First-principles data

With r²SCAN + spin-orbit coupling, we obtain for PbTlBr2Cl [#63] a valence-band spin splitting of 0.00 meV, a VB spin-splitting coefficient α of 0.00 eV Å, a spin splitting of the conduction band of 0.00 meV and a spin-splitting coefficient α for conduction electrons of 0.00 eV Å. With r²SCAN + spin-orbit coupling, we obtain for C4H6ClN3Zn [P21/c] a valence-band spin splitting of 0.00 meV, a VB spin-splitting coefficient α of 0.00 eV Å, a spin splitting of the conduction band of 0.00 meV and a spin-splitting coefficient α for conduction electrons of 0.00 eV Å. With r²SCAN + spin-orbit coupling, we obtain for β-ZnP2 [P21/c] a valence-band spin splitting of 0.00 meV, a VB spin-splitting coefficient α of 0.00 eV Å, a spin splitting of the conduction band of 0.00 meV and a spin-splitting coefficient α for conduction electrons of 0.00 eV Å. Calculations on RbGeSbTe3 [#11] with r²SCAN + spin-orbit coupling yield a valence-band spin splitting of 0.00 meV, a VB spin-splitting coefficient α of 0.00 eV Å, a spin splitting of the conduction band of 0.00 meV and a spin-splitting coefficient α for conduction electrons of 0.00 eV Å. Calculations on ScTl2F5 [#15] with r²SCAN + spin-orbit coupling yield a valence-band spin splitting of 0.00 meV, a VB spin-splitting coefficient α of 0.00 eV Å, a spin splitting of the conduction band of 0.00 meV and a spin-splitting coefficient α for conduction electrons of 0.00 eV Å. With r²SCAN + spin-orbit coupling, we obtain for Ba8Al10O41B12 [#2] a valence-band spin splitting of 0.00 meV, a VB spin-splitting coefficient α of 0.00 eV Å, a spin splitting of the conduction band of 0.00 meV and a spin-splitting coefficient α for conduction electrons of 0.00 eV Å. Calculations on Mg2BaF6 [#123] with r²SCAN + spin-orbit coupling yield a valence-band spin splitting of 0.00 meV, a VB spin-splitting coefficient α of 0.00 eV Å, a spin splitting of the conduction band of 0.00 meV and a spin-splitting coefficient α for conduction electrons of 0.00 eV Å. Calculations on Cs3Li2PbF9 [P-3m1] with r²SCAN + spin-orbit coupling yield a valence-band spin splitting of 0.00 meV, a VB spin-splitting coefficient α of 0.00 eV Å, a spin splitting of the conduction band of 0.00 meV and a spin-splitting coefficient α for conduction electrons of 0.00 eV Å.